Q: What does DD-r2SCANH give for ZrPbO3 (space group Amm2, #38) (+0.75% [001] uniaxial strain)?
A: The calculated band gap is 4.28 eV.

Q: What does MS-PBEl give for D019 WCo3 (space group P63/mmc) (-2.4% biaxial strain in the (0001) plane)?
A: The calculated band gap is 0.00 eV.